Calculated properties

1. vasilite (Pd16S7), single silicon impurity atom: r²SCAN (remark: it replaces S; with a chemical potential of -0.89 eV for the replaced atom) solution energy relative to the elemental solute -1.00 eV
2. SrNi2P2 (space group I4/mmm), dilute Cu solute: r²SCAN (remark: it replaces Ni; with a chemical potential of -0.71 eV for the replaced atom) solution energy relative to the elemental solute -0.02 eV
3. Hf5Ge3 (space group P63/mcm), dilute Bi solute: r²SCAN (remark: it replaces Ge; with a chemical potential of -1.13 eV for the replaced atom) solution energy relative to the elemental solute 0.88 eV
4. L10 FePt (space group P4/mmm), dilute Sr solute: r²SCAN (remark: it replaces Fe; with a chemical potential of -0.43 eV for the replaced atom) solution energy relative to the elemental solute 1.60 eV
5. Cu2HgSnTe4 (space group I-42m), single palladium impurity atom: r²SCAN+rVV10 (remark: it replaces Hg; with a chemical potential of -0.25 eV for the replaced atom) solution energy relative to the elemental solute 0.10 eV
6. rock-salt vanadium mononitride (space group Fm-3m), dilute Ca atom occupying a vanadium lattice site: r²SCAN (remark: with a chemical potential of -1.42 eV for the replaced atom) solution energy relative to the elemental solute -0.37 eV
7. Ti6C2O (space group P42/mnm), single cobalt impurity atom: r²SCAN (remark: it replaces C; with a chemical potential of -2.22 eV for the replaced atom) solution energy relative to the elemental solute 1.76 eV
8. tetragonal Fe2B (space group I4/mcm), dilute Mn solute: r²SCAN (remark: it replaces Fe; with a chemical potential of -0.19 eV for the replaced atom) solution energy relative to the elemental solute -0.18 eV